In the lab, Rb2Te (phase not stated) shows a density of 3.62 g/cm³ (pycnometric). According to r2SCAN, Rb$_{2}$Te (P6$_{3}$/mmc, No. 194) has a calculated density of 3.86 g cm⁻³, an E$_{hull}$ (compound itself excluded from the hull) of 31 meV atom⁻¹ and a cohesive energy E$_{c}$ of 2.43 eV atom⁻¹.
According to r²SCAN+rVV10, Hg$_{3}$Au$_{2}$S$_{4}$ (C222, No. 21) has a calculated density of 8.41 g cm⁻³, an E$_{hull}$ (compound itself excluded from the hull) of 99 meV atom⁻¹, a cohesive energy E$_{c}$ of 2.55 eV atom⁻¹ and a DOS at E$_{F}$ of 0.04 per eV per atom.
At the r2SCAN level, Ti4VS5 (P-6m2) (no spin) shows a calculated density of 4.61 g cm⁻³, a cohesive energy E$_{c}$ of 5.32 eV atom⁻¹ and a DOS at E$_{F}$ of 0.411 per eV per atom.
At the PBE level, LiY$_{5}$Sn$_{3}$ (P6$_{3}$/mcm, No. 193) shows a calculated density of 5.55 g cm⁻³, an E$_{hull}$ (compound itself excluded from the hull) of 65 meV atom⁻¹, a cohesive energy E$_{c}$ of 4.19 eV atom⁻¹ and a DOS at E$_{F}$ of 0.82 per eV per atom.
According to r²SCAN+rVV10, KDyS$_{2}$ (R-3m, No. 166) has a calculated density of 4.35 g cm⁻³ and an E$_{hull}$ (compound itself excluded from the hull) of -208 meV atom⁻¹.
Experimentally, CuReO4 (phase not stated) has a density of 5.7 g/cm³. At the r2SCAN level, CuReO4 (I-4) shows a calculated density of 3.83 g cm⁻³, an E$_{hull}$ (compound itself excluded from the hull) of 37 meV atom⁻¹ and a cohesive energy E$_{c}$ of 5.20 eV atom⁻¹.
At the r²SCAN+U level, Li$_{3}$Mn$_{2}$Sc$_{3}$O$_{8}$ (P3m1, No. 156) shows a calculated density of 3.77 g cm⁻³ and an E$_{hull}$ (compound itself excluded from the hull) of 53 meV atom⁻¹.
According to PBE, CaAu (Pnma, No. 62) has a calculated density of 7.65 g cm⁻³, an E$_{hull}$ (compound itself excluded from the hull) of -41 meV atom⁻¹, a cohesive energy E$_{c}$ of 3.29 eV atom⁻¹ and a DOS at E$_{F}$ of 0.49 per eV per atom.
At the r²SCAN+U level, Ni$_{3}$O$_{4}$ (C2/m, No. 12) shows a calculated density of 5.83 g cm⁻³ and a DOS at E$_{F}$ of 0.12 per eV per atom.
According to PBE+U, BaCo$_{2}$O$_{4}$ (Ima2, No. 46) has a calculated density of 4.84 g cm⁻³.
At the r2SCAN level, BaFe$_{2}$OSe$_{2}$ (Pmmn, No. 59) shows a calculated density of 5.16 g cm⁻³, an E$_{hull}$ (compound itself excluded from the hull) of 25 meV atom⁻¹ and a cohesive energy E$_{c}$ of 4.61 eV atom⁻¹.
According to r2SCAN, GdCu$_{2}$Si$_{2}$ (I4/mmm, No. 139) has a calculated density of 7.17 g cm⁻³, a cohesive energy E$_{c}$ of 4.84 eV atom⁻¹ and a DOS at E$_{F}$ of 0.23 per eV per atom.
At the r²SCAN+U level, LaCoAlCmO$_{6}$ (P2$_{1}$, No. 4) shows a calculated density of 8.71 g cm⁻³ and an E$_{hull}$ (compound itself excluded from the hull) of 22 meV atom⁻¹.
At the PBEsol level, ZrMnFe (Imma, No. 74) shows a calculated density of 8.11 g cm⁻³ and a DOS at E$_{F}$ of 0.90 per eV per atom.
At the r²SCAN+rVV10 level, KFe$_{2}$S$_{2}$ (I4/mmm, No. 139) shows a calculated density of 3.78 g cm⁻³, an E$_{hull}$ (compound itself excluded from the hull) of 19 meV atom⁻¹ and a cohesive energy E$_{c}$ of 4.21 eV atom⁻¹.
According to PBE, Sr$_{2}$ZnReO$_{6}$ (I4/m, No. 87) has a calculated density of 6.81 g cm⁻³, an E$_{hull}$ (compound itself excluded from the hull) of 39 meV atom⁻¹, a cohesive energy E$_{c}$ of 5.25 eV atom⁻¹ and a DOS at E$_{F}$ of 0.47 per eV per atom.
At the r2SCAN level, La$_{2}$GaGe$_{2}$ (Amm2, No. 38) shows a calculated density of 6.58 g cm⁻³, an E$_{hull}$ (compound itself excluded from the hull) of 10 meV atom⁻¹, a cohesive energy E$_{c}$ of 4.57 eV atom⁻¹ and a DOS at E$_{F}$ of 0.44 per eV per atom.
At the r2SCAN level, K$_{2}$HgS (Fm-3m, No. 225) shows a calculated density of 4.42 g cm⁻³, an E$_{hull}$ (compound itself excluded from the hull) of 86 meV atom⁻¹ and a cohesive energy E$_{c}$ of 2.15 eV atom⁻¹.
According to r2SCAN, CuMg$_{2}$O$_{3}$ (C2/c, No. 15) has a calculated density of 4.69 g cm⁻³, an E$_{hull}$ (compound itself excluded from the hull) of 58 meV atom⁻¹ and a cohesive energy E$_{c}$ of 4.82 eV atom⁻¹.
Experiment gives TiSe2 (P-3m1) a density of 5.26 g/cm³ (hexagonal). According to r²SCAN+D4, 1T-TiSe2 (P-3m1) has a calculated density of 5.10 g cm⁻³, an E$_{hull}$ (compound itself excluded from the hull) of -42 meV atom⁻¹ and a DOS at E$_{F}$ of 0.16 per eV per atom.
At the r²SCAN+rVV10 level, CuAlCl$_{4}$ (I-4, No. 82) shows a calculated density of 2.76 g cm⁻³, an E$_{hull}$ (compound itself excluded from the hull) of 7 meV atom⁻¹ and a cohesive energy E$_{c}$ of 3.63 eV atom⁻¹.
At the r2SCAN level, YSnF$_{7}$ (P2$_{1}$, No. 4) shows a calculated density of 4.20 g cm⁻³, an E$_{hull}$ (compound itself excluded from the hull) of 8 meV atom⁻¹ and a cohesive energy E$_{c}$ of 5.01 eV atom⁻¹.
According to r2SCAN, CdZnTe$_{2}$ (P-4m2, No. 115) has a calculated density of 5.66 g cm⁻³, an E$_{hull}$ (compound itself excluded from the hull) of 13 meV atom⁻¹ and a cohesive energy E$_{c}$ of 2.33 eV atom⁻¹.
According to r²SCAN+rVV10, Sn$_{5}$O$_{6}$ (P2$_{1}$/c, No. 14) has a calculated density of 6.05 g cm⁻³, an E$_{hull}$ (compound itself excluded from the hull) of 39 meV atom⁻¹ and a cohesive energy E$_{c}$ of 4.69 eV atom⁻¹.